Computed values

| Crystal | Symmetry | Functional | Result |
|---|---|---|---|
| Ag1 Ba2 O4 Y1 | P4/mmm | DFT-r2SCAN | density 5.51 g/cm³; energy above competing phases 64 meV/atom; cohesive energy 5.41 eV/atom |
| Cd4 Er1 | Imma | DFT-r2SCAN | volume 22.7 Å³/atom |